Calculated properties

V4O5(PO4)2 [P1, #1] by r2SCAN+U => saturation magnetisation μ_0M_s 0.23 T
C38H38O2 [P-1, #2] by r2SCAN+rVV10 => hole effective mass along a 1.1 mₑ, effective mass of holes normal to the (010) plane 13 mₑ
bismuth vanadium oxide Bi3VO7 [P-1, #2] by r2SCAN => stiffness coefficient c11 56.8 GPa, stiffness coefficient c12 13.2 GPa, stiffness coefficient c13 27.9 GPa, stiffness coefficient c22 64.6 GPa, stiffness coefficient c23 27.7 GPa, stiffness coefficient c33 107 GPa
Ca6Ge2ON [Fm-3m] by r2SCAN => Re εr at 633 nm wavelength 7.3, imaginary part of the relative permittivity at 633 nm 1.6